Computed values

| Compound | Symmetry | System | Theory | Remark | ρ(300 K) [micro-ohm cm] |
|---|---|---|---|---|---|
| PtPdNi2Si2 | P4mm | +0.8% uniaxial strain along [001] | PBEsol | - | 12 |
| cubic MgAgPdZn intermetallic | F-43m | same cell size and shape as MgRhPdZn | r2SCAN | - | 4 |
| rhombohedral Mg2RhAl3 intermetallic | R-3m | - | r2SCAN | - | 13 |
| trigonal niobium tungsten molybdenum carbide Nb2WMoC4 | P3m1 | - | r2SCAN | - | 35 |
| orthorhombic In4N3As | Pmm2 | - | PBEsol | doubtful | 180 |
| orthorhombic titanium copper boride Ti3CuB4 | Pmmm | - | PBEsol | - | 22 |
| tetragonal NbW5Ta2 intermetallic | I4/mmm | - | r2SCAN | - | 4 |
| Mo5As2P3 | P-6m2 | - | PBEsol | - | 13 |
| trigonal Nb3Ta3CN2 | P3m1 | - | r2SCAN | - | 31 |
| cubic Mg2ScCu intermetallic | F-43m | - | r2SCAN | - | 21 |
| trigonal Ba2Cu intermetallic | P-3m1 | - | r2SCAN | - | 49 |
| orthorhombic niobium tantalum tungsten silicide NbTaW2Si2 | Fmm2 | same cell size and shape as HfTaW2Si2 | r2SCAN | - | 61 |
| orthorhombic Ni2CoIn3 intermetallic | Cmmm | - | r2SCAN | - | 12 |
| hexagonal WAl5 intermetallic | P6322 | - | PBEsol | - | 11 |
| orthorhombic Pt2AgZn intermetallic | Pmm2 | - | PBEsol | - | 6 |
| tetragonal YSc3Zn4 intermetallic | P4/mmm | - | r2SCAN | - | 34 |